Q: What does HSE06 give for Ta on Al's site in amorphous Al2O3 (mean over sites) (remark: this method missed its lab check; a learned potential made the glass; often inside a band)?
A: The Et − EV, vertical transition +1 → 0 is 5.62 eV, the vertical defect level below Ec, charge state +1 to 0 is -0.16 eV, the Et − EV, vertical transition 0 → -1 is 6.08 eV and the vertical defect level below Ec, charge state 0 to -1 is -0.62 eV.

Task: estimate the HSE06 result for arsenic substituting for oxygen in zirconium-oxygen glass (33.3 at.% Zr and 66.7 at.% O) (arithmetic mean over sites) (remark: this method missed its lab check; a learned potential made the glass; only 3 of 6 sites gave a value).
Answer: Et − EV, vertical transition +1 → 0 5.01 eV and vertical defect level below Ec, charge state +1 to 0 0.25 eV

Q: What does HSE06 give for sulfur substituting for oxygen in zirconium-aluminum-oxygen glass (18.2 at.% Zr, 18.2 at.% Al and 63.6 at.% O) (arithmetic mean over sites) (remark: this method missed its lab check; a learned potential made the glass; only 3 of 6 sites gave a value)?
A: The Et − EV, vertical transition +2 → +1 is 4.77 eV and the vertical defect level below Ec, charge state +2 to +1 is 0.58 eV.

Q: What does HSE06 give for gallium substituting for lanthanum in lanthanum-aluminum-oxygen glass (20 at.% La, 20 at.% Al and 60 at.% O) (arithmetic mean over sites) (remark: this method missed its lab check; a learned potential made the glass; only 3 of 6 sites gave a value)?
A: The Et − EV, vertical transition +1 → 0 is 2.40 eV and the vertical defect level below Ec, charge state +1 to 0 is 2.87 eV.

Task: estimate the HSE06 result for sulfur substituting for oxygen in silicon-nitrogen-oxygen glass (40 at.% Si, 40 at.% N and 20 at.% O) (arithmetic mean over sites) (remark: this method missed its lab check in oxides; a learned potential made the glass; only 2 of 6 sites gave a value).
Answer: Et − EV, vertical transition -1 → 0 2.73 eV and vertical defect level below Ec, charge state -1 to 0 2.15 eV

Q: What does HSE06 give for the nitrogen interstitial in lanthanum-oxygen glass (40 at.% La and 60 at.% O) (arithmetic mean over sites) (remark: this method missed its lab check; a learned potential made the glass)?
A: The Et − EV, vertical transition -2 → -1 is 0.71 eV, the vertical defect level below Ec, charge state -2 to -1 is 4.07 eV, the Et − EV, vertical transition -2 → -3 is 3.68 eV, the vertical defect level below Ec, charge state -2 to -3 is 1.10 eV, the Et − EV, vertical transition -3 → -2 is 1.32 eV and the vertical defect level below Ec, charge state -3 to -2 is 3.46 eV.

Task: estimate the HSE06 result for carbon substituting for aluminum in aluminum-hafnium-oxygen glass (25 at.% Al, 12.5 at.% Hf and 62.5 at.% O) (arithmetic mean over sites) (remark: this method missed its lab check; a learned potential made the glass; only 2 of 6 sites gave a value).
Answer: Et − EV, vertical transition 0 → -1 6.07 eV and vertical defect level below Ec, charge state 0 to -1 -0.25 eV

Q: What does HSE06 give for Ag on Si's site in amorphous SiO2 (mean over sites) (remark: this method missed its lab check; a learned potential made the glass; HSE06 spreads holes too much in silica)?
A: The Et − EV, vertical transition -2 → -1 is 3.39 eV and the vertical defect level below Ec, charge state -2 to -1 is 4.10 eV.

Q: What does HSE06 give for selenium substituting for nitrogen in Si3N4 glass (arithmetic mean over sites) (remark: this method missed its lab check in oxides; a learned potential made the glass; only 1 of 6 sites gave a value)?
A: The Et − EV, vertical transition +1 → +2 is -0.33 eV and the vertical defect level below Ec, charge state +1 to +2 is 4.80 eV.

Task: estimate the HSE06 result for the iron interstitial in hafnium-silicon-oxygen glass (16.7 at.% Hf, 16.7 at.% Si and 66.7 at.% O) (arithmetic mean over sites) (remark: this method missed its lab check; a learned potential made the glass).
Answer: Et − EV, vertical transition 0 → +1 3.10 eV and vertical defect level below Ec, charge state 0 to +1 2.84 eV

Q: What does HSE06 give for La on Hf's site in amorphous HfO2 (mean over sites) (remark: this method missed its lab check; a learned potential made the glass; only 3 of 6 sites gave a value)?
A: The Et − EV, vertical transition 0 → -1 is 2.70 eV and the vertical defect level below Ec, charge state 0 to -1 is 2.93 eV.

Task: estimate the HSE06 result for a vacant oxygen site in zinc-tin-oxygen glass (20 at.% Zn, 20 at.% Sn and 60 at.% O) (arithmetic mean over sites) (remark: this method missed its lab check; a learned potential made the glass).
Answer: Et − EV, vertical transition +1 → +2 1.06 eV, vertical defect level below Ec, charge state +1 to +2 1.46 eV, Et − EV, vertical transition 0 → +1 0.61 eV and vertical defect level below Ec, charge state 0 to +1 1.90 eV